Calculated properties

formula & space group & theory & remark & B$_{0}$ [GPa] \\
\hline
Pb6SeTe5 & C2/m & PET-OMAD-S (machine-learned potential) & - & 45 \\
Cd$_{2}$HgZnTe$_{4}$ (cadmium mercury zinc telluride) & Cm, No. 8 & PET-OMat-S (machine-learned potential) & - & 36 \\
Ge$_{2}$Si$_{3}$ & Imma, No. 74 & r2SCAN & - & 85 \\
BaZnAl3 & I-4m2 & PET-MAD-S 1.6 (machine-learned potential) & - & 51 \\
MgZr$_{4}$InC$_{2}$ (magnesium zirconium indium carbide) & P-6m2, No. 187 & PET-MAD-S 1.6 (machine-learned potential) & doubtful: the cell is unstable against strain in DFT & 88 \\
LaAgGa2Al & Imm2 & PBEsol & - & 84 \\
Co$_{6}$Zn$_{3}$SiGe$_{2}$ & Cmmm, No. 65 & PBEsol & doubtful: it relaxed to a cell whose proportions differ from the given one's by over 8% & 200 \\
Li2LaBiS4 & P2/m & PET-MAD-S 1.6+D3(BJ) (machine-learned potential) & - & 49 \\
VMoN$_{2}$ (vanadium molybdenum nitride) & Amm2, No. 38 & PET-OMat-S (machine-learned potential) & - & 351 \\
Hg$_{2}$Zn$_{3}$S$_{3}$Te$_{2}$ & R3m, No. 160 & PET-MAD-S 1.6 (machine-learned potential) & - & 54 \\
Ti2Mo2Pt & I4/mmm & PET-OMat-S (machine-learned potential) & - & 193 \\
RbNa$_{2}$H$_{3}$ (rubidium sodium hydride) & Immm, No. 71 & PBEsol & - & 18 \\